First-principles data

Crystal & Symmetry & Method & Result \\
\hline
ScNbB$_{4}$ & Immm, No. 71 & r2SCAN & R at λ = 450 nm 50 %; R at λ = 550 nm 51 %; R at λ = 633 nm 55 %; R at λ = 650 nm 56 % \\
manganese orthotellurate (Mn$_{3}$TeO$_{6}$) & R$\bar{3}$, No. 148 & r²SCAN+U shifted to the HSE06 gap & long-wavelength index of refraction 1.93; high-frequency dielectric constant 3.74; index of refraction n for 589 nm light 1.98; long-wavelength Δn 0.005; birefringence at 589 nm 0.004; photon energy at which the direct absorption coefficient reaches 1 μm⁻¹ 3.16 eV \\
Fe$_{3}$Ni & P2/m, No. 10 & r2SCAN & mean Bader charge on iron atoms 0.12 e; mean Bader charge on nickel atoms -0.35 e \\
Ti$_{3}$Ta$_{2}$Ge$_{3}$ & P6$_{3}$/mcm, No. 193 & r2SCAN & density of states at the Fermi level 0.65 per eV per atom \\
GeH2SI2 & Cmc21 & r²SCAN+rVV10 & I 5p PDOS per atom integrated over occupied states 5.3; I 5p-band center vs. VBM (occupied states) -1.82 eV \\
WRhIr & P2$_{1}$/m, No. 11 & r2SCAN & density of states at the Fermi level 0.60 per eV per atom \\
CsRb$_{2}$TlBr$_{4}$ & P2/m, No. 10 & r²SCAN+rVV10 shifted to the HSE06 gap & long-wavelength index of refraction 1.74; high-frequency dielectric constant 3.02; index of refraction n for 589 nm light 1.78; long-wavelength Δn 0.009; birefringence at 589 nm 0.010; constringence 26 \\
Co$_{5}$Al$_{4}$Si & P4/mmm, No. 123 & r2SCAN & J$_{s}$ 0.18 T; spin polarization P at the Fermi energy 60 % \\